Computed values

At the DFT (r2SCAN) level, monoclinic Pd4AuBi (C2/m, #12) shows a volume of 16.9 Å³/atom.
According to DFT (r2SCAN), hexagonal Hf3Cu4Si2 (P-62m, #189) has a mean Bader charge (Hf) of 1.55 e, a mean Bader charge (Cu) of -0.53 e and a mean Bader charge (Si) of -1.26 e.
At the DFT (r2SCAN) level, Sr2Pd3AuGe4 (P-4m2) shows a permittivity at 633 nm (ε1) of -11 and a permittivity at 633 nm (ε2) of 11.
At the r2SCAN+rVV10 level, triclinic C11H9AuCl3N (P-1, #2) shows a field gradient Vzz (N) of 1.64 ×10²¹ V/m², a field gradient's asymmetry (N) of 0.91, a quadrupole coupling size (N) of 0.812 MHz and a highest NQR line (N) of 0.794 MHz.
At the hybrid DFT (HSE06) level, trigonal CaSn2Se3 (P-3m1, #164) shows a calculated least direct gap of 0.66 eV, a calculated band gap with spin-orbit coupling of 0.60 eV and a calculated least direct gap with spin-orbit coupling of 0.60 eV.
According to DFT (r2SCAN), orthorhombic YGaAl2 (Cmcm, #63) has a reflectance (450 nm) of 58 %, a reflectance (550 nm) of 55 %, a reflectance (633 nm) of 55 % and a reflectance (650 nm) of 54 %.
At the DFT (r2SCAN) level, orthorhombic AuGe2 (Pnnm, #58) shows an absorption of a small sphere in water (400 to 700 nm) of 8.6 μm²/μm³ and an absorption of a small sphere in water (700 to 1350 nm) of 4.6 μm²/μm³.
At the DFT (r2SCAN) level, Zr3Cu4Sn4 (Immm) shows a states at Fermi level with spin-orbit coupling of 0.49 per eV per atom.